Simulation summary

compound  symmetry  method  result
NaCeMo2O8  I-4  HSE06  computed smallest direct band-gap energy E_g,dir 2.78 eV
C₂ONSF  Pca2₁, orthorhombic  HSE06  computed smallest direct band-gap energy E_g,dir 4.70 eV
orthorhombic CaZrO3  Pnma  HSE06  computed smallest direct band-gap energy E_g,dir 5.64 eV; computed electronic band gap E_g with SOC included 5.63 eV
Tl2Ca3Cl8  R-3m  HSE06  computed smallest direct band-gap energy E_g,dir 5.72 eV; computed electronic band gap E_g with SOC included 5.31 eV
HfCs₂F₆  P-3m1, trigonal  HSE06  computed smallest direct band-gap energy E_g,dir 9.58 eV
Sn₂Zn₂As₃P  C2, monoclinic  HSE06  computed smallest direct band-gap energy E_g,dir 0.97 eV; computed electronic band gap E_g with SOC included 0.89 eV
double perovskite WZnSr₂O₆  P2₁/c, monoclinic  HSE06  computed smallest direct band-gap energy E_g,dir 4.78 eV
ZnCdHg₂S₄  I-42m, tetragonal  HSE06  computed smallest direct band-gap energy E_g,dir 1.37 eV; computed electronic band gap E_g with SOC included 1.36 eV